First-principles data

r²SCAN+rVV10 with HSE06 band edges predicts that R-3m Sr3V2O8(01-12) on P42/nmc ZrO2(001) has a ΔE<sub>v</sub> (Sr<sub>3</sub>V<sub>2</sub>O<sub>8</sub> relative to ZrO<sub>2</sub>) of 0.06 eV and a ΔE<sub>c</sub> (Sr<sub>3</sub>V<sub>2</sub>O<sub>8</sub> relative to ZrO<sub>2</sub>) of -0.40 eV.
r²SCAN+rVV10 with HSE06 band edges predicts that a F-43m BAs(111)B/P6<sub>3</sub>/mmc ScAl<sub>3</sub>C<sub>3</sub>(0001) junction has a ΔE<sub>v</sub> (BAs relative to ScAl<sub>3</sub>C<sub>3</sub>) of 0.70 eV and a ΔE<sub>c</sub> (BAs relative to ScAl<sub>3</sub>C<sub>3</sub>) of 1.73 eV.
r²SCAN+rVV10 with HSE06 band edges predicts that a R3m MoS<sub>2</sub>(0001)/P6<sub>3</sub>/mmc InSe(0001) junction has a ΔE<sub>v</sub> (MoS<sub>2</sub> relative to InSe) of 0.19 eV and a ΔE<sub>c</sub> (MoS<sub>2</sub> relative to InSe) of 0.48 eV.
r²SCAN+rVV10 with HSE06 band edges gives a Fm-3m CaSe(100)/P4<sub>2</sub>/nmc ZrO<sub>2</sub>(001) junction a ΔE<sub>v</sub> (CaSe relative to ZrO<sub>2</sub>) of 3.62 eV and a ΔE<sub>c</sub> (CaSe relative to ZrO<sub>2</sub>) of 0.77 eV.